Computed values

* tetragonal La2MnO4 (I4/mmm, tetragonal): r²SCAN D(E) averaged from about 0.2 eV below to about 0.2 eV above EF 0.121 states/eV per atom, spin polarisation near the Fermi level 27.07 %, largest on-site spin moment 4.186 Bohr magnetons
* Co4Pt3Ni3 (P3m1): PET-OMat-S (machine-learned potential) Voigt–Reuss–Hill shear modulus 78.59 GPa, E_Hill 209.2 GPa, elastic stiffness c11 360.1 GPa, elastic stiffness c12 155.3 GPa, elastic stiffness c13 126.6 GPa, elastic stiffness c33 327.8 GPa